[r²SCAN] Al1 O4 Sc1 Zn1 in R3m, rhombohedral: lowest q = 0 optical phonon frequency ν_opt (minus sign if imaginary) = 111.9 cm⁻¹, κ_L perpendicular to c at 300 K = 21.85 W/(m K), average κ_L at 300 K (isotopically pure) = 18.72 W/(m K)
[r²SCAN] FrRb2I2Br in Cm: mean atomic volume = 51 A^3/atom
[HSE] Al1 Co2 La2 in Immm, orthorhombic: heat of formation = 0.0 eV per atom
[HSE] Al3 P1 Sb2 in Pmm2, orthorhombic: calculated band gap = 1.0 eV
[MACE-MPA-0 (machine-learned potential)] ordered CdSiP0.5SbAs0.5 in C2, monoclinic: heat of formation = 0.0 eV per atom
[GGA-PBEsol] Ag1 Ir1 Ti4 in P4/mmm, tetragonal: heat of formation = -0.4 eV per atom
[HSE] Cu2 Ge3 O8 in C2/m, monoclinic (remark: not the ground state): highest Γ-point phonon frequency of the simulation cell = 751.2 cm⁻¹
[HSE12s] ordered GaP0.25Sb0.75 in P-4m2, tetragonal: calculated smallest valence-to-conduction band gap at the same k-point = 0.865 eV
[PET-OMAD-S (machine-learned potential)] Mg1 S4 Si1 Tl2 in I-42m, tetragonal: lowest q = 0 optical phonon frequency ν_opt (minus sign if imaginary) = 14.44 cm⁻¹
[PBEsol+D3(BJ)] S2 Sb2 Se1 in R-3m, rhombohedral: hole eff. mass (directional harmonic avg.) = 0.479 m0
[GGA-PBEsol] Hf3ZrC2N2 in Cmmm: density of states within about 0.2 eV of the Fermi energy = 0.231 states/eV per atom
[GGA-PBEsol] Al1 Li1 O4 Zn2 in I-42m, tetragonal: calculated band gap = 2.4 eV
[BLYP] Ga1 Ir1 Mg1 in I4mm, tetragonal (remark: without LO-TO splitting): highest Γ-point phonon frequency = 299 cm⁻¹
[HSE] ordered Zn0.2Cd0.8S0.4Se0.6 in R3m, rhombohedral, -1% equibiaxial strain in (0001): a-axis lattice constant = 4.155 Å, unit-cell edge length c = 52.32 Å, mass per unit volume = 5.197 g/cc, mean nearest-neighbour distance = 2.540 Å, shortest Cd–X distance (X in the first shell) = 2.533 Å, first-shell Cd bond distance (max.) = 2.647 Å
[LDA] Ag1 Au1 La1 Pd1 in Pmmm, orthorhombic: density of states within about 0.2 eV of the Fermi energy = 0.479 states/eV per atom, ⟨v_F⟩ = 5.741 10⁵ m/s
[GGA-PBEsol] Cu1 Pd1 Y2 in Fm-3m, cubic: calculated band gap = 0.0 eV